Computed values

We ran r2SCAN on BaPtIn4 in Pmma and found that its interband ε2 (0.5 eV) is 26, its interband ε2 (0.75 eV) is 36, its interband ε2 (1 eV) is 44, its interband ε2 (1.25 eV) is 43, its interband ε2 (1.5 eV) is 36 and its interband ε2 (2 eV) is 25.

When SrGaN (strontium gallium nitride) in P4/nmm is calculated with r2SCAN, the interband ε2 (0.5 eV) is 0.01, the interband ε2 (0.75 eV) is 0.49, the interband ε2 (1 eV) is 20, the interband ε2 (1.25 eV) is 12, the interband ε2 (1.5 eV) is 5.7 and the interband ε2 (2 eV) is 4.9.

We ran r2SCAN on YNiIn4 in Cmcm and found that its interband ε2 (0.5 eV) is 67, its interband ε2 (0.75 eV) is 50, its interband ε2 (1 eV) is 38, its interband ε2 (1.25 eV) is 37, its interband ε2 (1.5 eV) is 34 and its interband ε2 (2 eV) is 27.

When intermetallic Mg8Pd2Cu in C2/m is calculated with r2SCAN, the interband ε2 (0.5 eV) is 111, the interband ε2 (0.75 eV) is 56, the interband ε2 (1 eV) is 34, the interband ε2 (1.25 eV) is 25, the interband ε2 (1.5 eV) is 18 and the interband ε2 (2 eV) is 12.

When intermetallic LaAgAl in Imm2 is calculated with r2SCAN, the interband ε2 (0.5 eV) is 47, the interband ε2 (0.75 eV) is 50, the interband ε2 (1 eV) is 35, the interband ε2 (1.25 eV) is 32, the interband ε2 (1.5 eV) is 26 and the interband ε2 (2 eV) is 20.

We ran r2SCAN on intermetallic La2Ru2GaSn in Cm and found that its interband ε2 (0.5 eV) is 34, its interband ε2 (0.75 eV) is 38, its interband ε2 (1 eV) is 29, its interband ε2 (1.25 eV) is 25, its interband ε2 (1.5 eV) is 22 and its interband ε2 (2 eV) is 21.

We ran r2SCAN on ordered MgHf0.5Zr0.5 in P4mm and found that its interband ε2 (0.5 eV) is 23, its interband ε2 (0.75 eV) is 39, its interband ε2 (1 eV) is 43, its interband ε2 (1.25 eV) is 36, its interband ε2 (1.5 eV) is 37 and its interband ε2 (2 eV) is 29.

When ordered Mg0.8Zn0.2Cu in P4/mmm is calculated with r2SCAN, the interband ε2 (0.5 eV) is 45, the interband ε2 (0.75 eV) is 23, the interband ε2 (1 eV) is 11, the interband ε2 (1.25 eV) is 8.7, the interband ε2 (1.5 eV) is 9.9 and the interband ε2 (2 eV) is 18.

When BaSr2Mg2Ga2 in R-3m is calculated with r2SCAN, the interband ε2 (0.5 eV) is 19, the interband ε2 (0.75 eV) is 24, the interband ε2 (1 eV) is 24, the interband ε2 (1.25 eV) is 26, the interband ε2 (1.5 eV) is 22 and the interband ε2 (2 eV) is 15.

When intermetallic Y2Cu2Ga3 in C2/m is calculated with r2SCAN, the interband ε2 (0.5 eV) is 60, the interband ε2 (0.75 eV) is 47, the interband ε2 (1 eV) is 40, the interband ε2 (1.25 eV) is 32, the interband ε2 (1.5 eV) is 24 and the interband ε2 (2 eV) is 18.

We ran r2SCAN on intermetallic Zr2Co2Ag in P4/mbm and found that its interband ε2 (0.5 eV) is 54, its interband ε2 (0.75 eV) is 40, its interband ε2 (1 eV) is 32, its interband ε2 (1.25 eV) is 28, its interband ε2 (1.5 eV) is 31 and its interband ε2 (2 eV) is 25.

We ran r2SCAN on CaZrPt2As2 (calcium zirconium platinum arsenide) in P63/mmc and found that its interband ε2 (3 eV) is 13 and its interband ε2 (5 eV) is 9.8.

When Au2GaBi in Pmmn is calculated with r2SCAN, the interband ε2 (3 eV) is 8.5 and the interband ε2 (5 eV) is 5.5.

We ran r2SCAN on Cu3TiTe2S2 in Cmm2 and found that its interband ε2 (0.5 eV) is 7.6, its interband ε2 (0.75 eV) is 3.8, its interband ε2 (1 eV) is 3.0, its interband ε2 (1.25 eV) is 2.2, its interband ε2 (1.5 eV) is 2.8 and its interband ε2 (2 eV) is 0.95.

When V2NiRh3 in Cmmm is calculated with r2SCAN, the interband ε2 (0.5 eV) is 74, the interband ε2 (0.75 eV) is 67, the interband ε2 (1 eV) is 65, the interband ε2 (1.25 eV) is 68, the interband ε2 (1.5 eV) is 59 and the interband ε2 (2 eV) is 48.

We ran r2SCAN on Ba4Sn5Ge2 (barium tin germanide) in P2/m and found that its interband ε2 (3 eV) is 11 and its interband ε2 (5 eV) is 6.8.

We ran r2SCAN on intermetallic SrLaPt2In4 in Amm2 and found that its interband ε2 (3 eV) is 11 and its interband ε2 (5 eV) is 6.0.

When intermetallic RhIrIn2 in Pmmm is calculated with r2SCAN, the interband ε2 (3 eV) is 11 and the interband ε2 (5 eV) is 6.7.

When intermetallic Zr2Fe3Ru in P63/mmc is calculated with r2SCAN, the interband ε2 (0.5 eV) is 70, the interband ε2 (0.75 eV) is 56, the interband ε2 (1 eV) is 44, the interband ε2 (1.25 eV) is 35, the interband ε2 (1.5 eV) is 35 and the interband ε2 (2 eV) is 30.

We ran r2SCAN on Ta2Ru5CuB2 in P4/mbm and found that its interband ε2 (0.5 eV) is 38, its interband ε2 (0.75 eV) is 33, its interband ε2 (1 eV) is 31, its interband ε2 (1.25 eV) is 22, its interband ε2 (1.5 eV) is 30 and its interband ε2 (2 eV) is 26.

When NbS (niobium(II) sulfide) in I41md is calculated with r2SCAN, the interband ε2 (0.5 eV) is 44, the interband ε2 (0.75 eV) is 36, the interband ε2 (1 eV) is 45, the interband ε2 (1.25 eV) is 28, the interband ε2 (1.5 eV) is 16 and the interband ε2 (2 eV) is 16.

When ZrPdSb (zirconium palladium antimonide) in Pnma is calculated with r2SCAN, the interband ε2 (0.5 eV) is 43, the interband ε2 (0.75 eV) is 26, the interband ε2 (1 eV) is 24, the interband ε2 (1.25 eV) is 21, the interband ε2 (1.5 eV) is 20 and the interband ε2 (2 eV) is 18.

When Ca5Mg4Zn in P4/mmm is calculated with r2SCAN, the interband ε2 (0.5 eV) is 20, the interband ε2 (0.75 eV) is 6.0, the interband ε2 (1 eV) is 5.2, the interband ε2 (1.25 eV) is 10, the interband ε2 (1.5 eV) is 8.9 and the interband ε2 (2 eV) is 9.7.

We ran r2SCAN on intermetallic Ag4Au3Sn2 in C2/m and found that its interband ε2 (3 eV) is 6.4 and its interband ε2 (5 eV) is 4.3.